DFT results

Formula, Symmetry, Theory, Remark, Energy of mixing from Na2CdGeSe4 and Ag2CdGeSe4 in the I-4 structure [meV/atom]
NaAgCdGeSe4, I-4, DFT (PBEsol), doubtful: the cell and its end members may not have kept one structure, -7.542